the Ti-terminated C49 TiSi2(010) / 8 Cl atoms per nm² / Si2-terminated C49 TiSi2(010) junction (sequence from the lowest layer up, close-packed atomic rows parallel to each other) was studied in PBEsol + Landauer transport (remark: the same calculation in r2SCAN missed its lab check on sharp joins of pure metals; an idealized interface), where its specific resistance equals 116 fΩ m², its mean electron reflection probability equals 96.3 % and its Landauer conductance per area equals 0.008317 ×10¹⁵ S/m².